| Compound | Space group | Case | Method | Remark | Result |
|---|---|---|---|---|---|
| LaZnIn | P63mc | Ag substituting for Zn, 1 in 8 | HSEsol | - | DOS near EF (about ±0.4 eV) 0.432 states/eV per atom |
| InAl₄P₄As | #160 | - | DFT (PBEsol) | - | compression modulus 79 GPa |
| Cs₃CuF₆ | #2 | neutral Cs monovacancy (8-fold site), supercell of 30 atoms | r2SCAN+D4 | - | net spin magnetic moment per cell 5 μB; maximum local spin moment 1.113 μB |
| (110) NiAu₄Cu₅ surface | #123 | 4.1 Å thick layer | AM05 | doubtful: it includes the strain energy of another functional's geometry | surface formation energy 1.76 J/m2 |
| WV₃SeTe₇ | #160 | - | r2SCAN+rVV10 | - | DOS near EF (about ±0.4 eV) 0.274 states/eV per atom; spin polarization P close to the Fermi level 32.26 %; maximum local spin moment 1.256 μB |
| CaYAsS | #160 | - | r2SCAN+rVV10 | - | hole eff. mass (directional harmonic avg.) 0.397 m₀ |
| pyrite-type FeTe2 | Pa-3 | (001) surface, 9.3 Å film | r2SCAN meta-GGA | - | average nearest-neighbor distance ⟨dNN⟩ 2.513 angstrom; film thickness t from the outermost nuclear positions 7.865 angstrom; smallest interatomic separation 2.471 angstrom |
| Ba3SrCu2As2O2 | Pm | - | HSE06 hybrid DFT | - | compression modulus 52 GPa |
| Ca4MgAg | P4/mmm | neutral Ag interstitial, 24-atom cell | DFT-LDA | - | DOS near EF (about ±0.4 eV) 0.857 states/eV per atom |
| galena (lead sulfide) | - | (110) slab, 12.5 Å thick layer | WC | doubtful: it includes the strain energy of another functional's geometry | surface formation energy 0.42 J/m2 |
| (100) Nb₂Ir₂In surface | #127 | 3.8 Å thick layer | DFT (PBEsol) | - | work function 4.46 eV |
| Ta₂Pt₂Se₅Te₃ | #156 | Br on the Se site (site 5 of 5), 1-in-20 replacement | rVV10 | - | DOS near EF (about ±0.4 eV) 0.475 states/eV per atom |